Calculated properties

PET-OMat-S+D3(BJ) (machine-learned potential) gives MgZn3O4 [P3m1] (+2% biaxial strain in the (0001) plane) a mean atomic volume of 12.3 Å³/atom.
DFT-LDA gives titanium monosilicide (TiSi) [Cmmm, no. 65] (ε = -3% along [001], all other strain components zero) a density of states within about 0.2 eV of the Fermi energy of 0.523 states/eV per atom, a total energy per atom referenced to zero strain of 12.74 meV per atom and a σ_uniaxial (tensile > 0) of -9.332 GPa.
GGA-PBE gives KFeSSe [Cc, no. 9] (under biaxial strain of +2.4% in the (001) plane) (remark: not the ground state) a net magnetization of 0.67 Bohr magnetons per atom.
PW91 predicts that Zn4SnSeTe4 [P4mm, no. 99] has a mean atomic volume of 28.7 Å³/atom.